According to r²SCAN ΔSCF on r²SCAN+rVV10 geometries, an O atom (bonded to Ru, and to Al of the surface) of intact adsorbed RuO4 on non-crystalline Al2O3 carrying 7.2 fluorine atoms per nm² of surface (surface concentration Γ = 0.90 nm⁻²) (remark: its lab check passed, but had no case like this; one small patch, and a learned potential made the glass; the surface is metastable, as it has a lower form) has an initial-state part of the O 1s shift (relative to the substrate's own line) of 2.68 eV. According to HSE06 on r²SCAN geometries, a Zn atom (bonded to 4 O; 3.94 Å from the defect) at an O vacancy with one H 2.6 Å away (charge -1; as H on metal; the missing O was bonded to 3 In and 1 Zn; the metals nearest to the vacant site are In at 1.8 Å, Zn at 2.3 Å, In at 2.3 Å, In at 2.6 Å and Zn at 2.8 Å) in a-In–Ga–Zn–O with cation ratio In:Ga:Zn = 2:1:3 (remark: such values missed their lab check; a learned potential made the glass; it may ionize in a larger cell; metals trap two of the electrons, and in HSE06 such forms are almost never as stable as charge +1) has a quadrupole coupling C_Q of ⁶⁷Zn of 24.0 MHz. According to r²SCAN+rVV10, La-substituted Pbca HfO2 (antipolar orthorhombic), La/(all cations) = 6.25%, compensating O vacancy site fraction = 1.56% (on a (111) polar-phase template at -2% epitaxial strain, in its own energetically favored orientation, one Hf30La2O63 quasirandom configuration) (remark: not checked against measurements) has an energy relative to the polar Pca21 film of -8.8 meV per formula unit. According to ωB97M-V/SMD//B3LYP-D4, the second transition state in the aqueous cleavage of the Zr-O bond of Zr(OSiH3)2(OH)-OSiH3 (a cluster model of a silicate of Zr) by HF2⁻ (3 further explicit waters, etchant at 1 mol/L, a path on which the metal first binds the new group; at this point: Zr-F forms and Zr-O breaks) has a Zr-O Wiberg bond order (bond to the leaving group) of 0.72, an intrinsic atomic orbital charge on the central Zr of 1.74 e, an intrinsic atomic orbital charge on the leaving O of -0.97 e and a Zr-F Wiberg bond order (forming bond) of 0.16. At the r²SCAN+rVV10 level, a parallel bilayer of CdI2-type ZnBr2 on GaSe in AbbA AbC stacking (bottom-up stacking notation, uppercase anions, strained into a commensurate 1×1 cell) (remark: not checked against measurements) shows an energy relative to AbbA BcA stacking of 58.51 meV per unit cell, an interlayer spacing between the facing atomic planes of 3.914 Å and an electrostatic potential step (vacuum above minus below) of 24.7 mV. According to DFT-HSE06, N_O-N_O in sinoite (N2OSi2) (charge -1, spin 1/2, about Cs symmetry, nucleus: N with 3 Si at 1.72 to 1.73 Å, 2.65 Å from the atom with the most spin, mean of 2 alike) (remark: this charge is never the stable one) has an isotropic ¹⁴N hyperfine coupling a of 8.67 MHz, an axial ¹⁴N hyperfine coupling b (A∥ = a + 2b) of 2.87 MHz, a quadrupole coupling eQVzz/h of ¹⁴N of -1.94 MHz, a field-gradient asymmetry η of 0.07, a net spin on the atom (in its Voronoi cell) of 0.049 electrons and a net s spin on the atom (in its PAW sphere) of 0.004 electrons. According to LAK on r²SCAN geometries, an O atom (bonded to 2 Ga and 2 Zn; 2.95 Å from the defect) at an O vacancy (charge 0; the missing O was bonded to 3 Ga; nearest metals Ga at 1.4 Å, Ga at 1.6 Å, Ga at 2.0 Å, Ga at 2.8 Å and Zn at 3.1 Å) in amorphous gallium zinc oxide with an atomic Ga:Zn ratio of 5:1 (remark: such values missed their lab check; a learned potential made the glass; the sign means little, as η is near 1) has a quadrupole coupling C_Q of ¹⁷O of 2.76 MHz. According to rev-vdW-DF2, CH on the Si-terminated tetragonal WSi2(112) surface at an initial F coverage of 4.8 atoms/nm² (1.24 nm² surface supercell) (remark: this method missed its lab check on clean surfaces; the surface itself rearranges) has a change in adsorption energy from the clean surface (positive if weaker) of 0.06 eV.